Relaxed structures from a DFT study of interstitial F at the As core of the perfect 60° dislocation in GaAs (F-43m)

They can include metastable forms and reference structures, such as a clean host or a free molecule. Learned potentials proposed many of the starting structures, and made any amorphous part.

The defect in the dipole's cell (As288FGa288, net moment 1 μB), relaxed in r2SCAN:
577
Lattice="18.9511 -19.7375 -0.8986 22.6495 19.7375 0.508 0 0 16.0337" pbc="T T T"
As 24.82 -0.429 -0.224
As 23.017 -3.705 0.015
Ga 18.344 -2.878 0.004
Ga 25.323 -2.865 0.015
Ga 23.183 -6.167 0.144
As 16.106 -3.752 0.091
As 20.646 -16.858 0.206
Ga 23.021 -16.018 0.205
As 23.188 -13.553 0.235
As 25.606 -10.266 0.234
Ga 20.929 -9.45 0.223
As 20.876 -6.989 0.165
As 27.959 -6.912 0.21
Ga 16.275 -6.199 0.228
As 30.341 -3.431 0.186
Ga 16.125 -16.043 0.264
As 16.281 -13.591 0.324
Ga 25.548 -12.753 0.259
Ga 18.58 -12.741 0.264
As 18.626 -10.285 0.267
Ga 27.951 -9.427 0.279
Ga 30.302 -5.982 0.28
Ga 14.08 -9.515 0.386
As 14.034 -7.098 0.399
As 11.786 -10.295 0.512
Ga 11.659 -3.163 0.482
Ga 32.88 -2.736 0.496
Ga 9.478 -6.341 0.611
As 7.169 -7.041 0.719
As 9.425 -3.94 0.714
As 40.436 -0.438 0.659
As 33.514 -0.317 0.728
Ga 35.921 0.442 0.682
As 36.465 2.866 0.834
Ga 5.18 -2.85 0.87
As 5.794 -0.435 1.043
Ga 1.201 0.444 1.046
Ga 32.135 3.963 1.008
Ga 34.442 7.035 0.96
F 11.514 -1.414 1.077
Ga 8.246 0.403 1.109
As 8.842 2.805 1.143
As 32.13 6.353 1.061
As 29.898 3.112 1.156
Ga 27.564 7.08 1.247
Ga 29.818 10.284 1.163
Ga 11.363 3.524 1.336
As 11.316 6.047 1.274
Ga 13.662 6.945 1.345
As 13.661 9.459 1.285
As 27.525 9.502 1.259
Ga 25.334 13.592 1.339
Ga 25.45 3.744 1.416
As 18.407 6.155 1.418
As 25.316 6.19 1.357
Ga 20.714 6.984 1.41
As 20.672 9.446 1.381
Ga 16.007 10.281 1.357
Ga 22.976 10.282 1.354
As 23.031 12.74 1.38
As 16.067 12.765 1.358
Ga 18.427 13.56 1.399
As 25.511 16.047 1.415
As 14.376 -0.536 1.529
As 16.255 2.84 1.488
As 23.213 2.864 1.512
Ga 18.561 3.689 1.506
As 18.626 16.023 1.457
Ga 20.997 16.864 1.466
Ga 16.626 0.384 1.65
Ga 23.619 0.424 1.739
As 21.361 -0.437 1.758
As 28.271 -0.355 1.778
As 19.522 -3.713 2.03
Ga 21.798 -2.877 1.989
Ga 30.274 0.893 2.048
As 26.605 -3.651 2.063
Ga 14.913 -2.933 2.062
Ga 28.953 -2.763 2.122
Ga 19.536 -16.021 2.217
Ga 22.038 -12.729 2.24
As 22.094 -10.265 2.229
Ga 24.422 -9.446 2.229
As 17.426 -7.013 2.232
As 24.39 -6.972 2.164
Ga 19.703 -6.168 2.162
Ga 26.717 -6.129 2.19
As 17.205 -16.889 2.254
As 19.71 -13.563 2.26
Ga 15.184 -12.747 2.344
As 29.118 -10.301 2.305
Ga 17.485 -9.462 2.276
As 31.478 -6.879 2.315
As 15.208 -10.315 2.377
Ga 12.899 -6.35 2.436
As 12.789 -3.959 2.443
Ga 10.632 -9.521 2.533
Ga 33.857 -6.116 2.458
As 34.02 -3.635 2.506
As 10.61 -7.119 2.589
Ga 36.454 -2.862 2.568
Ga 6.078 -6.205 2.75
As 36.981 -0.433 2.676
Ga 39.359 0.416 2.671
Ga 8.463 -3.078 2.797
Ga 32.571 0.722 2.772
As 6.164 -3.77 2.851
Ga 35.46 3.782 2.858
As 35.539 6.206 2.942
As 2.305 -0.413 3.028
Ga 4.694 0.435 3.047
As 33.17 3.08 2.98
As 9.109 -0.727 3.094
As 5.212 2.869 3.099
Ga 30.994 7.11 3.089
As 30.962 9.513 3.144
Ga 7.649 3.642 3.151
Ga 28.763 3.905 3.177
As 7.759 6.128 3.169
As 28.715 6.313 3.234
As 12.674 2.716 3.347
Ga 10.135 6.916 3.259
As 24.116 9.458 3.35
Ga 12.49 10.332 3.27
Ga 26.396 10.309 3.28
As 26.43 12.746 3.326
As 26.598 2.915 3.425
Ga 14.992 3.649 3.45
As 14.882 6.132 3.371
As 21.884 6.161 3.419
Ga 17.211 6.973 3.409
Ga 24.163 7.008 3.365
As 17.183 9.448 3.369
Ga 19.512 10.267 3.385
As 19.576 12.732 3.4
Ga 21.904 13.566 3.394
Ga 24.438 16.894 3.434
Ga 13.153 0.239 3.461
As 19.766 2.861 3.533
Ga 22.042 3.705 3.501
As 22.104 16.024 3.457
As 17.87 -0.444 3.71
Ga 20.139 0.412 3.712
Ga 27.044 0.498 3.731
As 24.819 -0.429 3.784
As 23.016 -3.703 4.022
Ga 18.333 -2.875 4.009
Ga 25.322 -2.865 4.023
As 16.095 -3.744 4.091
As 20.649 -16.858 4.21
Ga 23.024 -16.023 4.207
As 23.189 -13.556 4.242
As 25.606 -10.267 4.243
Ga 20.928 -9.448 4.23
As 20.877 -6.988 4.173
As 27.958 -6.912 4.22
Ga 16.27 -6.19 4.233
Ga 23.182 -6.165 4.152
As 30.34 -3.431 4.195
Ga 16.124 -16.045 4.27
As 16.281 -13.594 4.331
Ga 25.55 -12.756 4.267
Ga 18.579 -12.74 4.271
As 18.626 -10.284 4.274
Ga 27.951 -9.427 4.29
Ga 30.301 -5.982 4.289
Ga 14.079 -9.519 4.403
As 14.035 -7.104 4.421
Ga 11.664 -3.048 4.415
As 11.173 -0.67 4.424
As 11.783 -10.29 4.515
Ga 32.878 -2.736 4.503
Ga 9.475 -6.371 4.628
As 7.164 -7.05 4.73
As 40.445 -0.438 4.66
As 33.511 -0.317 4.735
Ga 35.916 0.442 4.688
As 9.477 -3.986 4.75
As 36.463 2.865 4.841
Ga 5.171 -2.854 4.88
Ga 1.217 0.442 5.037
Ga 32.136 3.964 5.016
Ga 34.441 7.039 4.966
As 5.734 -0.441 5.067
Ga 8.159 0.344 5.066
As 32.13 6.354 5.069
As 8.828 2.755 5.152
As 29.899 3.112 5.165
Ga 29.814 10.278 5.172
Ga 11.359 3.468 5.304
As 11.317 6.014 5.276
Ga 27.562 7.077 5.255
As 13.659 9.453 5.293
As 27.522 9.497 5.269
Ga 25.333 13.591 5.347
Ga 25.448 3.742 5.424
As 18.408 6.156 5.426
As 25.314 6.188 5.365
Ga 13.654 6.935 5.351
Ga 20.714 6.985 5.418
As 20.672 9.446 5.389
Ga 16.005 10.277 5.364
Ga 22.976 10.282 5.361
As 23.031 12.739 5.388
As 16.066 12.763 5.366
Ga 18.426 13.559 5.406
As 25.506 16.043 5.423
As 16.255 2.84 5.491
As 23.21 2.863 5.52
Ga 18.558 3.692 5.514
As 18.626 16.022 5.464
Ga 20.999 16.864 5.469
As 14.448 -0.535 5.589
Ga 16.679 0.392 5.687
Ga 23.611 0.422 5.743
As 21.35 -0.437 5.758
As 28.273 -0.355 5.785
As 19.519 -3.714 6.033
Ga 21.795 -2.876 5.996
As 26.605 -3.651 6.071
Ga 14.937 -2.927 6.086
Ga 28.953 -2.763 6.131
Ga 30.276 0.893 6.058
Ga 19.533 -16.02 6.22
Ga 22.036 -12.728 6.244
As 22.093 -10.263 6.236
Ga 24.421 -9.444 6.235
As 17.424 -7.011 6.237
As 24.389 -6.97 6.172
Ga 19.702 -6.169 6.169
Ga 26.716 -6.128 6.199
As 17.203 -16.889 6.26
As 19.709 -13.562 6.266
As 29.119 -10.312 6.311
Ga 17.486 -9.46 6.284
As 31.477 -6.882 6.323
Ga 15.187 -12.756 6.352
As 15.213 -10.327 6.384
Ga 12.876 -6.288 6.421
As 12.762 -3.874 6.402
Ga 10.639 -9.527 6.546
Ga 33.855 -6.118 6.465
As 34.018 -3.637 6.513
As 10.613 -7.126 6.606
Ga 36.451 -2.862 6.573
As 36.978 -0.433 6.678
Ga 39.353 0.417 6.667
Ga 6.074 -6.21 6.758
Ga 8.462 -3.091 6.798
Ga 32.573 0.721 6.782
As 6.161 -3.776 6.858
Ga 35.461 3.782 6.866
As 35.539 6.206 6.948
As 2.278 -0.414 7.042
As 33.171 3.079 6.988
As 9.063 -0.726 7.116
Ga 4.655 0.441 7.06
As 5.202 2.868 7.109
Ga 7.645 3.628 7.146
Ga 30.995 7.111 7.097
Ga 28.763 3.905 7.185
As 7.759 6.118 7.175
As 28.715 6.313 7.242
As 30.965 9.513 7.153
As 12.67 2.711 7.347
Ga 10.137 6.899 7.257
Ga 12.488 10.328 7.276
Ga 26.394 10.306 7.288
As 26.426 12.743 7.334
As 26.598 2.914 7.433
As 14.88 6.127 7.377
As 21.884 6.161 7.427
Ga 17.209 6.97 7.417
Ga 24.163 7.007 7.373
As 17.181 9.446 7.377
As 24.114 9.456 7.358
Ga 19.511 10.265 7.393
As 19.573 12.73 7.407
Ga 21.901 13.564 7.401
Ga 24.43 16.891 7.44
Ga 13.148 0.248 7.478
As 19.767 2.86 7.541
Ga 14.993 3.643 7.454
Ga 22.042 3.705 7.51
As 22.098 16.022 7.464
As 17.899 -0.444 7.735
Ga 20.16 0.415 7.73
Ga 27.043 0.497 7.737
As 24.817 -0.429 7.788
As 23.015 -3.704 8.029
Ga 18.343 -2.878 8.017
Ga 25.321 -2.865 8.031
As 16.105 -3.75 8.106
As 20.64 -16.857 8.215
Ga 23.013 -16.012 8.209
As 23.185 -13.549 8.247
As 25.605 -10.265 8.248
Ga 20.928 -9.45 8.239
As 20.876 -6.989 8.181
As 27.959 -6.914 8.227
Ga 16.273 -6.195 8.243
Ga 23.182 -6.166 8.16
As 30.342 -3.432 8.203
Ga 16.126 -16.047 8.28
As 16.282 -13.596 8.343
Ga 25.546 -12.752 8.267
Ga 18.58 -12.742 8.279
As 18.626 -10.285 8.283
Ga 27.952 -9.43 8.294
Ga 30.301 -5.982 8.297
Ga 14.078 -9.516 8.394
As 14.031 -7.099 8.389
Ga 11.653 -3.049 8.418
As 11.15 -0.673 8.431
As 11.786 -10.296 8.526
Ga 32.88 -2.736 8.512
Ga 9.473 -6.378 8.64
As 7.161 -7.055 8.738
As 40.418 -0.439 8.664
As 33.517 -0.318 8.744
Ga 35.923 0.442 8.697
As 9.471 -3.991 8.759
As 36.465 2.866 8.849
Ga 5.16 -2.859 8.882
Ga 1.174 0.448 9.036
Ga 32.136 3.962 9.024
Ga 34.443 7.034 8.976
As 5.697 -0.44 9.078
Ga 8.118 0.347 9.077
As 32.13 6.352 9.077
As 8.814 2.75 9.161
As 29.899 3.11 9.172
Ga 29.814 10.273 9.179
Ga 11.348 3.455 9.303
As 11.316 6.005 9.285
Ga 27.562 7.075 9.264
As 13.657 9.45 9.301
As 27.521 9.495 9.277
Ga 25.449 3.742 9.432
As 18.406 6.153 9.434
As 25.314 6.188 9.373
Ga 13.652 6.931 9.356
Ga 20.713 6.983 9.427
As 20.67 9.444 9.397
Ga 16.003 10.275 9.372
Ga 22.974 10.28 9.37
As 23.026 12.736 9.396
As 16.064 12.761 9.374
Ga 18.423 13.557 9.413
Ga 25.328 13.586 9.354
As 25.497 16.039 9.429
As 16.253 2.836 9.5
As 23.212 2.862 9.528
Ga 18.559 3.689 9.522
As 18.619 16.02 9.47
Ga 20.988 16.862 9.474
As 14.436 -0.538 9.615
Ga 16.679 0.387 9.694
As 21.366 -0.437 9.771
As 28.271 -0.356 9.793
Ga 23.622 0.423 9.753
As 19.523 -3.714 10.044
Ga 21.799 -2.878 10.006
As 26.605 -3.652 10.078
Ga 14.95 -2.93 10.1
Ga 28.953 -2.764 10.138
Ga 30.276 0.891 10.063
Ga 19.535 -16.023 10.232
As 22.093 -10.265 10.245
Ga 24.422 -9.446 10.243
As 17.425 -7.013 10.247
As 24.389 -6.972 10.18
Ga 19.703 -6.169 10.178
Ga 26.716 -6.129 10.206
As 17.205 -16.891 10.272
As 19.71 -13.564 10.276
Ga 22.037 -12.73 10.255
As 29.118 -10.311 10.318
Ga 17.485 -9.462 10.293
As 31.478 -6.882 10.331
Ga 15.184 -12.746 10.359
As 15.207 -10.313 10.389
Ga 12.89 -6.342 10.406
As 12.794 -3.937 10.357
Ga 33.856 -6.118 10.474
As 34.02 -3.637 10.522
Ga 10.637 -9.534 10.556
As 10.613 -7.134 10.615
Ga 36.453 -2.863 10.584
As 36.981 -0.434 10.692
Ga 39.359 0.415 10.688
Ga 6.069 -6.221 10.765
Ga 8.441 -3.119 10.801
Ga 32.573 0.721 10.789
As 6.141 -3.786 10.863
Ga 35.462 3.781 10.875
As 2.226 -0.412 11.036
Ga 4.572 0.461 11.032
As 33.171 3.079 10.997
As 35.54 6.205 10.959
As 5.186 2.874 11.108
Ga 7.629 3.646 11.143
Ga 30.994 7.106 11.105
As 8.931 -0.721 11.166
Ga 28.763 3.903 11.193
As 7.751 6.13 11.177
As 30.963 9.508 11.16
As 28.715 6.311 11.251
Ga 10.133 6.901 11.26
Ga 12.488 10.328 11.284
Ga 26.392 10.302 11.296
As 26.42 12.739 11.343
As 12.669 2.744 11.379
As 26.598 2.913 11.441
As 14.882 6.135 11.386
As 21.884 6.161 11.435
Ga 17.213 6.974 11.425
Ga 24.163 7.006 11.381
As 17.181 9.448 11.385
As 24.112 9.455 11.366
Ga 19.51 10.266 11.401
As 19.57 12.729 11.415
Ga 21.897 13.563 11.408
Ga 24.412 16.888 11.441
As 19.769 2.861 11.55
Ga 15.009 3.658 11.469
Ga 22.044 3.706 11.517
As 22.085 16.02 11.469
Ga 13.298 0.348 11.561
As 17.91 -0.441 11.738
Ga 20.17 0.416 11.736
Ga 27.045 0.497 11.747
As 24.82 -0.429 11.8
As 23.017 -3.705 12.039
Ga 18.348 -2.875 12.029
Ga 25.323 -2.866 12.04
As 16.11 -3.751 12.117
As 11.217 -0.84 12.111
As 20.644 -16.858 12.23
Ga 23.017 -16.019 12.225
Ga 20.929 -9.45 12.248
As 20.876 -6.99 12.19
As 27.959 -6.914 12.235
Ga 23.183 -6.167 12.169
As 30.341 -3.431 12.211
Ga 16.126 -16.044 12.289
As 16.281 -13.592 12.349
As 23.187 -13.553 12.259
Ga 25.547 -12.753 12.279
Ga 18.58 -12.742 12.288
As 18.626 -10.286 12.291
As 25.605 -10.266 12.258
Ga 27.952 -9.429 12.301
Ga 16.273 -6.199 12.252
Ga 30.301 -5.982 12.305
Ga 14.077 -9.508 12.409
As 14.027 -7.088 12.41
Ga 11.675 -3.236 12.39
As 11.786 -10.294 12.537
Ga 32.88 -2.736 12.521
As 7.156 -7.064 12.745
Ga 9.469 -6.395 12.653
As 40.433 -0.44 12.686
Ga 35.921 0.441 12.707
As 9.443 -4.004 12.771
As 33.514 -0.317 12.752
Ga 5.133 -2.865 12.881
As 36.465 2.865 12.859
As 5.585 -0.425 13.037
Ga 32.136 3.963 13.034
Ga 34.443 7.036 12.986
Ga 1.198 0.445 13.071
Ga 7.922 0.411 13.069
As 32.13 6.354 13.087
As 8.782 2.764 13.154
As 29.899 3.112 13.182
Ga 29.812 10.265 13.188
Ga 11.332 3.476 13.337
As 11.309 6.018 13.293
Ga 27.561 7.073 13.272
As 13.658 9.452 13.309
As 27.519 9.492 13.285
Ga 25.448 3.741 13.441
As 18.41 6.161 13.443
As 25.313 6.186 13.382
Ga 13.653 6.935 13.368
Ga 20.717 6.987 13.435
As 20.67 9.446 13.406
Ga 16.004 10.276 13.381
Ga 22.974 10.28 13.378
As 23.023 12.736 13.404
As 16.065 12.762 13.383
Ga 18.425 13.558 13.424
Ga 25.323 13.586 13.361
As 25.476 16.039 13.432
As 16.263 2.85 13.514
As 23.212 2.861 13.537
Ga 18.568 3.699 13.532
As 18.624 16.021 13.482
Ga 20.995 16.863 13.491
As 14.482 -0.499 13.653
Ga 16.723 0.409 13.702
As 21.363 -0.438 13.783
As 28.272 -0.355 13.803
Ga 23.62 0.422 13.763
Ga 21.799 -2.878 14.015
As 19.523 -3.715 14.055
As 26.606 -3.651 14.087
Ga 14.954 -2.923 14.099
Ga 28.953 -2.763 14.147
Ga 30.276 0.893 14.074
Ga 19.535 -16.022 14.244
As 24.39 -6.972 14.189
Ga 19.703 -6.171 14.186
Ga 26.717 -6.129 14.214
As 17.204 -16.888 14.28
As 19.71 -13.563 14.285
Ga 22.037 -12.73 14.265
As 22.093 -10.265 14.254
As 29.118 -10.304 14.327
Ga 17.486 -9.464 14.301
Ga 24.422 -9.446 14.253
As 17.425 -7.015 14.256
As 31.478 -6.88 14.34
Ga 15.185 -12.747 14.367
As 15.208 -10.315 14.398
Ga 12.907 -6.311 14.444
As 12.793 -3.895 14.44
Ga 33.857 -6.117 14.483
As 34.02 -3.636 14.531
Ga 10.641 -9.525 14.566
As 10.628 -7.122 14.626
Ga 36.454 -2.862 14.594
As 11.143 -0.922 14.57
As 36.98 -0.433 14.702
Ga 39.357 0.417 14.698
Ga 6.061 -6.226 14.771
Ga 8.393 -3.072 14.783
Ga 32.573 0.721 14.798
As 6.115 -3.794 14.86
Ga 35.462 3.781 14.884
As 8.816 -0.66 15.022
As 33.171 3.079 15.005
As 35.54 6.205 14.967
As 2.277 -0.413 15.072
Ga 4.651 0.448 15.107
As 5.2 2.874 15.129
Ga 30.996 7.112 15.115
Ga 7.636 3.646 15.16
Ga 28.763 3.906 15.202
As 7.755 6.131 15.192
As 30.967 9.515 15.171
As 28.716 6.315 15.26
Ga 10.132 6.912 15.273
Ga 12.49 10.332 15.293
Ga 26.389 10.3 15.305
As 26.415 12.735 15.349
As 12.656 2.779 15.403
As 14.883 6.138 15.395
As 21.883 6.161 15.444
Ga 17.214 6.976 15.435
Ga 24.162 7.005 15.39
As 17.183 9.45 15.394
As 24.11 9.453 15.375
Ga 19.513 10.268 15.411
As 19.574 12.732 15.425
Ga 21.902 13.565 15.42
Ga 13.085 0.348 15.487
As 26.599 2.915 15.45
Ga 15.011 3.658 15.486
Ga 22.044 3.705 15.527
As 22.098 16.022 15.484
Ga 24.429 16.892 15.464
As 19.769 2.861 15.559
As 17.903 -0.442 15.757
Ga 20.164 0.416 15.75
Ga 27.044 0.498 15.756
